Formula & Space group & System & Method & Calculated direct band gap [eV] \\
\hline
GeZrSi2O8 & I-4m2 & on the lattice of NbZrSi2O8 & r2SCAN & 1.825 \\
RbNa$_3$O$_2$ & P$\bar{3}$m1 & on the lattice of RbAg3O2 & PBE+D3 & 0.289 \\